We ran harmonic transition-state theory on r2SCAN+rVV10//rev-vdW-DF2 on the decomposition of surface-bound HCN to surface-bound CH and N on Ru(0001) with 7.9 coadsorbed F atoms per nm² (1.02 nm² cell) (remark: the same calculation in rev-vdW-DF2 missed its lab check on clean surfaces' barriers; the layer rearranges into a higher form than its reference, and a lower one may exist; the barrier may be too low, as DFT didn't follow the whole path) and found that its log10 of the forward rate constant in s⁻¹ (200 °C) is 3.6, its log10 of the forward rate constant in s⁻¹ (300 °C) is 5.1, its log10 of the forward rate constant in s⁻¹ (400 °C) is 6.2 and its log10 of the backward rate constant in s⁻¹ (300 °C, per site at unit coverages) is -6.5.